Calculated properties

Task: estimate the TASK result for Cl substituting for F in RaMoF6 (space group R-3m) (1 in 18) (remark: doubtful: the cells may differ in a second way, such as a distortion that only some of them made, so their differences needn't come from the stated change).
Answer: calculated max. energy gap near EF 2.412 eV and calculated energy separation between the highest filled and lowest empty states 0.335 eV